We ran HSE06 on Ag4CuCo3 (P3m1, trigonal) and found that its theoretical E_gap is 0.00 eV. We ran HSE06 on ZnLiNaO2 (P3m1, trigonal) ([0001] axis strained uniaxially by -1.2%) and found that its unit cell dimension a is 3.292 Å, its lattice constant c is 5.751 Å, its density is 3.916 g/cm³, its ⟨d_NN⟩ is 2.046 Å, its smallest first-neighbour distance of oxygen is 1.921 Å and its distance from oxygen to the furthest atom in its first coordination sphere is 2.014 Å. We ran HSE06 on CaO2 (C2/c, monoclinic) and found that its theoretical E_gap is 5.40 eV. When Al3Cu3Pt (R3m, rhombohedral) is calculated with OFR2, the density of electronic states g(E) within roughly 0.2 eV on either side of the Fermi level is 0.362 states/eV per atom. We ran r²SCAN on Y2Sr2O4IBr (P4mm, tetragonal) and found that its ΔH_f is -3.14 eV per atom. When RhV (Cmmm, orthorhombic) ([010] axis strained uniaxially by -2.25%) is calculated with PBEsol, the density of electronic states g(E) within roughly 0.2 eV on either side of the Fermi level is 0.867 states/eV per atom, the average Fermi velocity is 2.766 10⁵ m/s, the strain-induced change in total energy is 5.081 meV per atom and the uniaxial stress σ (positive in tension) is -5.257 GPa. When CdAgCsTe2 (I-4m2, tetragonal) is calculated with GW (G0W0@r²SCAN), the strong-absorption onset (α = 10 μm⁻¹) is 3.320 eV, the reflectance (589 nm) is 22.20 %, the real refractive index (589 nm) is 2.781, the Im(ñ) at 589 nm is 0.045, the real refractive index (193 nm) is 1.837 and the Im(ñ) at 193 nm is 2.157. We ran MACE-MPA-0 (machine-learned potential) on AlMo4Ti5 (P4/mmm, tetragonal) and found that its ΔH_f is -0.16 eV per atom.